CuZnW2O8 (copper zinc tungsten oxide) (space group P1) by r2SCAN+U => magnetic moment per atom 0.00 Bohr magnetons per atom
gamma-CaP2O6 (space group Cc) by r2SCAN shifted to the HSE06 gap => refractive index at 589 nm at 21° to the c axis 1.58, index of refraction at 18° to the a-axis for a wavelength of 589 nm 1.60, RI at 589 nm (along b) 1.60; vs observed: CaP2O6 (phase not stated): refractive index 1.595 (at 589 nm, in the basal plane, uniaxial form)
RbGeTaS5 (space group P-1) by r2SCAN+rVV10 => Rb 4p electron count per atom (filled states) 6.0, occupied Rb 4p band centre relative to the VBM -9.88 eV, Ge 4s electron count per atom (filled states) 1.2, occupied Ge 4s band centre relative to the VBM -9.59 eV, Ge 4p electron count per atom (filled states) 2.2, Ta 5d electron count per atom (filled states) 3.5
Fr5IBr4 (space group Immm) by r2SCAN+rVV10 => electron band mass 0.34 m_e